r2SCAN meta-GGA gives monoclinic Lu4O5S in P2_1/m, #11 a density of 9.65 g/cm³ and a cohesive energy of 7.03 eV/atom.
r2SCAN+U predicts that CoMnF8 in Imm2 has a density of 3.96 g/cm³.
r2SCAN meta-GGA gives CaReN3 in R3c a density of 7.33 g/cm³ and a cohesive energy of 5.40 eV/atom.
DFT (PBE) predicts that monoclinic Ta3HfHoC5 in Cm, #8 has a density of 12.96 g/cm³, an energy above competing phases of 45 meV/atom and a states at Fermi level of 0.27 per eV per atom.
r2SCAN meta-GGA gives monoclinic S2N2 in P2_1/c, #14 a density of 2.17 g/cm³, an energy above competing phases of 740 meV/atom and a cohesive energy of 3.14 eV/atom. In experiments on it, the density is 2.2 g/cm³ (monoclinic).
r2SCAN meta-GGA gives monoclinic CoCuTlS2 in Cc, #9 a density of 6.26 g/cm³, an energy above competing phases of 62 meV/atom and a cohesive energy of 3.68 eV/atom.
r2SCAN meta-GGA gives CuNiF6 in R-3 a density of 4.52 g/cm³, an energy above competing phases of 19 meV/atom, a cohesive energy of 3.52 eV/atom and a states at Fermi level of 0.33 per eV per atom.
r2SCAN meta-GGA predicts that Y2Fe2Co15 in R-3m has a density of 8.07 g/cm³, an energy above competing phases of 18 meV/atom, a cohesive energy of 4.75 eV/atom and a states at Fermi level of 0.66 per eV per atom.
r2SCAN+rVV10 gives orthorhombic CrCsI3 in Pbcn, #60 a density of 4.85 g/cm³, an energy above competing phases of -6 meV/atom and a cohesive energy of 2.87 eV/atom.
r2SCAN meta-GGA predicts that Li2VSiO5 in P4/nmm has a density of 3.21 g/cm³, an energy above competing phases of -7 meV/atom and a cohesive energy of 5.69 eV/atom.
r2SCAN+U predicts that orthorhombic CrLi2O3 in Cmc2_1, #36 has a density of 2.98 g/cm³ and an energy above competing phases of 78 meV/atom.
r2SCAN meta-GGA predicts that orthorhombic NiK2Sb2 in Cmcm, #63 has a density of 4.04 g/cm³ and a cohesive energy of 2.73 eV/atom.
r2SCAN meta-GGA predicts that Lu2Cu2In in P4/mbm has a density of 10.00 g/cm³, an energy above competing phases of -40 meV/atom, a cohesive energy of 4.20 eV/atom and a states at Fermi level of 0.68 per eV per atom.
r2SCAN meta-GGA gives PbSnSe2 in R-3m a density of 7.07 g/cm³, an energy above competing phases of 28 meV/atom and a cohesive energy of 3.32 eV/atom.
DFT (PBE) predicts that orthorhombic Ni2SiP in P2_12_12_1, #19 has a density of 5.72 g/cm³, an energy above competing phases of 79 meV/atom, a cohesive energy of 4.80 eV/atom and a states at Fermi level of 0.49 per eV per atom.
r2SCAN+rVV10 gives tetragonal CrBe2ZnN4 in I-4, #82 a density of 4.39 g/cm³, an energy above competing phases of 123 meV/atom and a cohesive energy of 4.72 eV/atom.
r2SCAN meta-GGA gives hexagonal RhBaAs in P6_3/mmc, #194 a density of 6.88 g/cm³, a cohesive energy of 4.34 eV/atom and a states at Fermi level of 1.06 per eV per atom.
r2SCAN meta-GGA gives delta-InNi in Pm-3m, #221 a density of 9.54 g/cm³, an energy above competing phases of 106 meV/atom, a cohesive energy of 3.64 eV/atom and a states at Fermi level of 0.43 per eV per atom.
r2SCAN+U gives rhombohedral Al2CoNiO6 in R3, #146 a density of 5.03 g/cm³ and an energy above competing phases of 57 meV/atom.
r2SCAN+rVV10 predicts that rhombohedral He2NiO2 in R-3m, #166 has a density of 2.66 g/cm³ and a cohesive energy of 2.66 eV/atom.
DFT (PBE) gives tetragonal SnO in I4_1/a, #88 a density of 5.05 g/cm³, an energy above competing phases of 8 meV/atom and a cohesive energy of 4.40 eV/atom. Experimentally, SnO (P4/nmm) has a cohesive energy of 4.3 eV per atom (heat of atomization of crystalline solid). Experimentally, SnO (tetragonal, P4/nmm) has a density of 6.45 g/cm³ (298 K).
r2SCAN meta-GGA predicts that Sr2LuBiO6 in P21/c has a density of 7.50 g/cm³, an energy above competing phases of -70 meV/atom and a cohesive energy of 5.40 eV/atom.
DFT (PBE) gives tetragonal PdLi2H4 in I4/mmm, #139 a density of 3.10 g/cm³ and a cohesive energy of 2.59 eV/atom.
r2SCAN+rVV10 predicts that monoclinic ThCuBa2NaSe5 in Cm, #8 has a density of 5.80 g/cm³ and a cohesive energy of 4.76 eV/atom.
r2SCAN meta-GGA predicts that dreyerite (VBiO4) has a density of 6.26 g/cm³, an energy above competing phases of -65 meV/atom and a cohesive energy of 5.15 eV/atom. Experiment gives it a density of 6.25 g/cm³ (dreyerite, X-ray).
r2SCAN+U predicts that tetragonal CrRb2F4 in I4/mmm, #139 has a density of 3.99 g/cm³ and an energy above competing phases of 74 meV/atom.
DFT (PBE) gives orthorhombic Ti3Bi4O12 in Fmm2, #42 a density of 7.49 g/cm³, an energy above competing phases of 22 meV/atom and a cohesive energy of 5.42 eV/atom. As measured, it has a density of 7850 kg/m³.
r2SCAN+rVV10 gives trigonal FeYI in P-3m1, #164 (non-spin-polarized) a density of 5.87 g/cm³, a cohesive energy of 4.17 eV/atom and a states at Fermi level of 0.803 per eV per atom.
rev-vdW-DF2 gives Li2Ba2AcN3 in P3m1 a density of 5.49 g/cm³, an energy above competing phases of 38 meV/atom and a states at Fermi level of 0.48 per eV per atom.
r2SCAN meta-GGA predicts that hexagonal AlSc2 in P6_3/mmc, #194 has a density of 3.04 g/cm³, an energy above competing phases of -20 meV/atom, a cohesive energy of 4.26 eV/atom and a states at Fermi level of 0.90 per eV per atom.
r2SCAN+U predicts that Na3Fe5O9 in P-1 has a density of 4.43 g/cm³ and an energy above competing phases of 54 meV/atom.
r2SCAN meta-GGA gives rhombohedral PaThN2 in R-3m, #166 a density of 12.66 g/cm³, an energy above competing phases of -4 meV/atom, a cohesive energy of 7.24 eV/atom and a states at Fermi level of 0.53 per eV per atom.